DFT results

We ran rev-vdW-DF2 on Ti on Mo's site beside a vacancy of S in free-standing monolayer 2H-MoS2 (remark: a lower bound, as the guest's own compounds aren't counted; not checked against measurements) and found that its formation energy when neutral (Mo-rich, with Ti from hcp Ti) is 1.03 eV and its formation energy when neutral (S-rich, with Ti from hcp Ti) is -0.31 eV.

We ran DFT-HSE06 on Sn on Se's site in free-standing monolayer 2H-WSe2 (remark: not checked against measurements) and found that its formation energy when neutral (from α-Sn and solid Se) is 3.22 eV.